First-principles data

| Formula | Space group | System | Theory | Remark | Result |
|---|---|---|---|---|---|
| Cd2FeGeO4 | No. 1 | evaluated at temperature T = 300 K | r²SCAN+U | - | phonon thermal conductivity (κ_ph) 1.2 W/(m·K); monoisotopic lattice thermal conductivity 1.2 W/(m·K); polycrystalline lattice thermal conductivity (100 nm grain size) 1.1 W/(m·K); lattice thermal diffusivity α_L 0.48 mm²/s; volumetric heat capacity at constant volume 2.51 MJ/(m³ K); heat-capacity-weighted anharmonic linewidth (% of frequency) 7.3 |
| ordered Ga0.875Al0.125Sb | No. 216 | electrons | r²SCAN+SOC | The undoped crystal's own electrons and holes change the coefficient by 10 μV/K or more up to 10¹⁸ per cm³ at 600 K and up to 10¹⁹ at 900 K, and the second set's often at heavier doping and lower temperature too. Those values hang on the gap, and on giving electrons and holes the same relaxation time. r2SCAN usually makes a gap too narrow. HSE06 gives these bands a gap of 0.76 eV | maximum power factor per unit relaxation time (PF/τ) for Seebeck magnitudes ≥ 100 μV/K at room temperature 8.4 ×10¹⁰ W/(m K² s); maximum power factor per unit relaxation time (PF/τ) for Seebeck magnitudes ≥ 100 μV/K at 600 K 26 ×10¹⁰ W/(m K² s); maximum power factor per unit relaxation time (PF/τ) for Seebeck magnitudes ≥ 100 μV/K at 900 K 63 ×10¹⁰ W/(m K² s) |